Crystal	Symmetry	System	Theory	Remark	Stretching force constant between Co and C (the 2 nearest C among the neighbors of Co and of its starting site) [eV/Å²]	Stretching force constant between Co and C (the 3rd nearest C among the neighbors of Co and of its starting site) [eV/Å²]	Stretching force constant between Co and Si (the 3 nearest Si among the neighbors of Co and of its starting site) [eV/Å²]	Stretching force constant between Co and Si (the 4th nearest Si among the neighbors of Co and of its starting site) [eV/Å²]	Stretching force constant between Co and Si (the 5th to 6th nearest Si among the neighbors of Co and of its starting site) [eV/Å²]	Stretching force constant between Co and Si (the 7th nearest Si among the neighbors of Co and of its starting site) [eV/Å²]
3C-SiC	F-43m	Co(C) defect, q = +2, S = 1/2, Co displaced into an interstitial-vacancy-like configuration	PBEsol	from a small supercell, whose images affect the defect strongly; the force constants are rough; sensitive to a small gap between the defect's levels	6.6	6.5	9.0	3.7	2.8	-0.2